Computed values

| crystal | system | theory | remark | log10 of the reactive uptake coefficient at 300 °C, excluding site blocking by the layer |
|---|---|---|---|---|
| reaction Ru(C6H6)(chd)* → Ru(cyclo[CH2CHCHCHCHCH])(C6H6)* + H* on Ru(10-15) precovered with 5.9 NH per nm² | 1.69 nm² cell, chd: 1,3-cyclohexadiene | harmonic transition-state theory on rev-vdW-DF2 | this method missed its lab check on clean surfaces' barriers; the barrier may be far too high, as the path may not begin at the reactant's lowest pose; the layer rearranges into a higher form than its reference, and a lower one may exist; the search may have missed a lower arrangement of the layer; DFT didn't follow the whole path; may be too fast, as any rise to the separated fragments isn't counted | 0.0 |
| the reaction Ir(Me-amd)(CO)2* → Ir(Me-amd)(CO)* + CO* on Ir(111) precovered with 5.6 CO per nm² | 1.61 nm² cell, Me-amd: N,N'-dimethylacetamidinate | harmonic transition-state theory on RPBE//rev-vdW-DF2 | the barrier may be too high, as the path starts above the reactants' lowest state; may be too fast, as any rise to the separated fragments isn't counted | -13.7 |
| reaction ScCp2Cl* → ScCpCl* + (Cp)* on Al/Sc-terminated Al3Sc(111) precovered with 2.5 (Cp) per nm² | supercell area of 2.03 nm² | harmonic transition-state theory on rev-vdW-DF2 | this method missed its lab check on clean surfaces' barriers; the path may rise further; a lower path may have been missed; only an estimate, as no saddle converged; may be too fast, as any rise to the separated fragments isn't counted; DFT didn't follow the whole path | -7.3 |
| H transfer to the surface (SiH4* → SiH3* + H*) on the Si-terminated (112) slab of tetragonal MoSi2 with a preadsorbed F layer of 16.9 atoms nm⁻² | supercell area of 1.24 nm² | harmonic transition-state theory on RPBE//rev-vdW-DF2 | the layer has a lower arrangement that the search missed; the surface itself rearranges; the layer rearranges into a higher form than its reference, and a lower one may exist; may include a further rebuilding of the surface | -24.9 |